Computed values

CuAu-I ordered In0.5Ga0.5As (space group P-4m2), Ru_Ga, ordered alloy, ground-state structure in each charge state / hybrid DFT (HSE06) (remark: not checked against measurements) / (+/0) charge transition level above the VBM 0.52 eV / pressure dependence of the (+1/0) level above E_V, d(E_T − E_V)/dP -8 meV/GPa / rate of change with pressure of E_C − E_T for the (+1/0) level 111 meV/GPa
amorphous Si3N4 with 4.3 NH2 and 4.3 NH per nm², reaction C5HF6O2* + H2O → Hhfac + OH* at a full inhibitor layer of hexafluoroacetylacetone (enol) (bound by Hhfac + NH2* → C5HO2F6* + NH3; 1.7 per nm²), 1.16 nm² cell, gas at 10 Pa / transition-state theory on rev-vdW-DF2//r²SCAN+rVV10 (remark: r2SCAN+rVV10 missed its lab check on layers' densities and losses; its edge-sharing tetrahedra may be unusually reactive; one patch of a glass that a learned potential made; the slab has a lower form) / Arrhenius activation energy of the surface reaction starting from the adsorbed state at 250 °C 1.04 eV / log10 of the surface reaction rate constant relative to the adsorbed state, k in s⁻¹, T = 250 °C 0.4 / decadic logarithm of the reverse reaction rate constant, k in s⁻¹, at 250 °C -2.2 / E_a,des of the gaseous product at 250 °C (Arrhenius) 0.63 eV / log10 of the rate coefficient for desorption of the gaseous product in s⁻¹ at 250 °C 11.2 / log10 of the reaction probability at 250 °C -12.9
SiMe3F adsorbed on amorphous Al2O3 with 7.2 OH per nm², intact molecule, surface coverage 0.90 nm^-2 / ωB97M-V//r²SCAN+rVV10 (remark: not checked against measurements; one small patch, and a learned potential made the glass; the surface is metastable, as it has a lower form) / E_ad (negative values indicate attraction to the surface) -0.87 eV
reaction Ta(N(CH3)2)5(NH3)* → Ta(N(CH3)2)5* + NH3* on N-terminated ε-TaN(10-11) / r²SCAN+rVV10//rev-vdW-DF2 (remark: this method puts whole depositions too far uphill) / energy change of the surface reaction, each species adsorbed on its own -2.42 eV
bare W(100) slab, one impact of a neutral 8 eV He atom, incident along the normal, on a line that passes 1.46 Å from W at the top and 1.59 Å from W at the top, slab at 0 K / r²SCAN molecular dynamics (remark: one trajectory, not a mean) / residual kinetic energy of the retained atoms when the run ends at 119 fs 0.33 eV / ΔE_pot(t_end = 119 fs) 0.37 eV / energy dissipated by the damping representing the surrounding solid by the end of the 119 fs run 0.04 eV
bare C54-phase TiSi2(001), Si atom (in SiH3; bonded to 3 H, and to 2 Si and 2 Ti of the surface) of reacted Si2H6 (split into 2 × SiH3 (on Si and Ti)), areal coverage of 0.64 per square nanometer / RPBE ΔSCF on r²SCAN+rVV10 geometries (remark: not checked against measurements; the thin slab distorts; the surface is metastable, as it has a lower form; other products may be lower) / Si 2p3/2 core-electron binding energy shift (ΔCEBE) from Si attached to 3 H and another Si in an isolated Si2H6 molecule, with the adsorbate-free slab's work function added -2.74 eV
an O vacancy with added N near the interface of amorphous Al2O3 on bixbyite In2O3(001), 1.2 Å into the amorphous Al2O3 from interface 1 / HISS (remark: one site in one model; the same calculation in HSE06 missed its lab check) / +3/+2 thermodynamic transition level with respect to the VBM of bixbyite In2O3 1.85 eV / +2/0 thermodynamic transition level with respect to the VBM of bixbyite In2O3 2.47 eV / 0/-1 thermodynamic transition level with respect to the VBM of bixbyite In2O3 3.29 eV
bare copper(111), tricarbonyl(2,3-dimethylbutadiene)ruthenium adsorbed on a full inhibitor layer of acetic acid (bound by AcOH → C2H3O2* + ½ H2; 6.7 per nm²), supercell area of 1.48 nm² / optB88-vdW//r²SCAN+rVV10 (remark: not checked against measurements) / energy of molecular adsorption, with negative values meaning bound -0.56 eV
the (33-67)[1-100] symmetric tilt grain boundary in hcp Ru / LAK + Landauer transport (remark: the same calculation in r2SCAN missed its lab check) / RA 0.559 fΩ m² / 1 − T̄ (T̄ = mean electron transmission probability) 48.9 % / conductance per area from the Landauer formula 0.8752 ×10¹⁵ S/m²
XeF2 adsorbed on hydroxylated α-cristobalite SiO2(101) with 4.9 single Si–OH groups per nm², intact molecule, surface coverage 0.61 nm^-2 / r²SCAN+rVV10 (remark: at best metastable, as a reacted form is lower in r2SCAN+rVV10) / adsorbate net charge from Bader analysis 0.02 e / adsorption-induced change in vacuum level, ΔE_vac -0.27 eV
Si₂Ge≡Ge• centre near the SiO2/relaxed Si0.5Ge0.5(001) interface, z = 0.5 Å into Si0.5Ge0.5, with z = 0 at interface 2 / DFT (r2SCAN) (remark: one site in one model; one charge is only metastable; the same calculation in HSE06 failed its lab check on Si and SiC) / +1/0 CTL relative to the Si0.5Ge0.5 VBM -0.71 eV / 0/-1 CTL relative to the Si0.5Ge0.5 VBM -0.09 eV
reaction MoO2(acac)2* → MoO2(CH3C(O)CC(CH3)O)(acac)* + H* on Mo(110) precovered with 9.1 H per nm², 1.75 nm² cell, acac: acetylacetonate / harmonic transition-state theory on r²SCAN+rVV10//rev-vdW-DF2 (remark: the same calculation in rev-vdW-DF2 missed its lab check on clean surfaces' barriers; may be too fast, as any rise to the separated fragments isn't counted) / log10 of the rate constant of the forward reaction in s⁻¹ at 200 °C 8.3 / log10 of the rate constant of the forward reaction in s⁻¹ at 300 °C 9.1 / log10 of the rate constant of the forward reaction in s⁻¹ at 400 °C 9.7 / base-10 logarithm of the reaction probability per incident gas molecule at 300 °C, if not blocked by the layer 0.0